Computed values

formula  symmetry  theory  result
Ba3SrCo4O12  No. 25  r2SCAN+U  mass that the first step gives off as O2 1.7 %
MgSnAsP  I212121  r2SCAN+rVV10  formation energy -0.4 eV per atom
TaFeAs  No. 62  DFT (r2SCAN)  shear modulus 102 GPa; Young's modulus 257 GPa
LiTiPdGa  F-43m  hybrid DFT (HSE06)  theoretical band gap 1.2 eV
KCuHfSe3  No. 11  DFT (r2SCAN)  volume 25 Å³ per atom
CaMnP2  No. 122  DFT (PBE)  net magnetic moment 0.8 μB per atom
Li2O  Pnma  DFT (r2SCAN)  net magnetic moment 0.0 μB per atom
Os2SiB2  No. 139  DFT (r2SCAN)  formation energy -0.4 eV per atom